Task: estimate the GGA-PBEsol result for neutral tin on the germanium site in Si₃GeSn₂ (P3m1) (24-atom supercell, elemental reference states).
Answer: formation energy 0.08 eV

Q: What does r²SCAN+rVV10 give for a neutral tellurium vacancy (site 4 of 9) in BiSb₅Te₉ (P1) (30-atom supercell, elemental reference states) (remark: doubtful: it includes the strain energy of another functional's geometry)?
A: The formation energy is 1.53 eV.

Task: estimate the GGA-PBE result for a neutral niobium vacancy in sulvanite copper niobium sulfide (32-atom supercell, elemental reference states) (remark: doubtful: it includes the strain energy of another functional's geometry).
Answer: formation energy 5.55 eV

Q: What does GGA-PBE give for a neutral zinc vacancy in zinc telluride (Imm2) (in-plane strain: -3% biaxial, plane: (110), cell size: 32 atoms, μ_Te at the Te-rich limit)?
A: The formation energy is 1.16 eV.